Calculated properties

graphene (free-standing) with a six-atom, single-ring hole whose 6 rim atoms each bear one H, plus one N atom was studied in rev-vdW-DF2 on r2SCAN+rVV10 geometries (remark: r2SCAN+rVV10 missed the one such barrier measured; bonds of the sheet break open; partly strain, at r2SCAN+rVV10's lattice constant), where its barrier to pass through the sheet from where it lands equals 0.67 eV, its energy relative to the free atom (at the transition state for passing through) equals -1.15 eV, its energy relative to ½ N2 (at the transition state for passing through) equals 3.96 eV and its energy relative to an adatom on the pristine sheet (at the transition state for passing through) equals -0.37 eV.

Within rev-vdW-DF2 on r2SCAN+rVV10 geometries, one rhenium atom on an unsupported 1T-phase ZrS₂ monolayer with one sulfur vacancy on the upper side (remark: not checked against measurements; a trap on the path costs more to leave) is found to have a barrier to pass through the sheet from where it lands (from above) of 1.15 eV and a barrier to pass through the sheet from where it lands (from below) of 1.89 eV.

Within r2SCAN+rVV10, Sr adatom on free-standing 1L 1H-WS₂ with a V_W + 3V_S defect complex of adjacent sites, cut from the upper face (remark: not checked against measurements; leaving the opening costs more) is found to have a barrier to pass through the sheet from where it lands (from above) of 2.01 eV and a barrier to pass through the sheet from where it lands (from below) of 2.10 eV.

Cd adatom on free-standing 1L 1H-MoSe₂ with a V_Mo + 3V_Se defect complex of adjacent sites, cut from the upper face was studied in RPBE on r2SCAN+rVV10 geometries (remark: not checked against measurements; leaving the opening costs more), where its barrier to pass through the sheet from where it lands (from above) equals 0.35 eV and its barrier to pass through the sheet from where it lands (from below) equals 0.21 eV.

Within rev-vdW-DF2 on r2SCAN+rVV10 geometries, a single Mn adatom on free-standing pristine graphene under 2% biaxial tensile strain (remark: not checked against measurements; assumes that the spin changes freely) is found to have a barrier to pass through the sheet from where it lands of 6.89 eV.

one Nb atom on free-standing monolayer InSe with one Se vacancy in the upper face was studied in HSE06+rVV10 on r2SCAN+rVV10 geometries (remark: not checked against measurements; a trap on the path costs more to leave; from below, a trap on the path costs more to leave; the highest hop lies on one face, not in the crossing; assumes that the spin changes freely), where its barrier to pass through the sheet from where it lands (from above) equals 1.60 eV and its barrier to pass through the sheet from where it lands (from below) equals 0.67 eV.

single Sc atom on free-standing ML 1T-HfS₂ with a top-bottom S vacancy pair at the shortest possible separation was studied in RPBE on r2SCAN+rVV10 geometries (remark: not checked against measurements), where its barrier to pass through the sheet from where it lands equals 1.75 eV.

Within HSE06+rVV10 on r2SCAN+rVV10 geometries, one Pb atom on free-standing monolayer h-BN with a 21.8° tilt boundary of pentagons and heptagons, with N-N bonds (remark: not checked against measurements) is found to have a barrier to pass through the sheet from where it lands (from above) of 5.32 eV and a barrier to pass through the sheet from where it lands (from below) of 5.31 eV.